When NaBiSSe (R3m) is calculated with PET-OMat-S (machine-learned potential), the lowest zone-centre optic mode frequency (negative when imaginary) is 75.12 cm⁻¹.

When ZrSnS4 (P2/m) is calculated with PET-OMat-S+D3(BJ) (machine-learned potential), the lowest zone-centre optic mode frequency (negative when imaginary) is 50.35 cm⁻¹.

We ran MACE-MPA-0 (machine-learned potential) on HfTiGe2Si2 (C2) and found that its lowest zone-centre optic mode frequency (negative when imaginary) is 97.16 cm⁻¹.

When HfZr2N3 (C2/m) is calculated with MACE-MPA-0 (machine-learned potential), the lowest zone-centre optic mode frequency (negative when imaginary) is 95.65 cm⁻¹.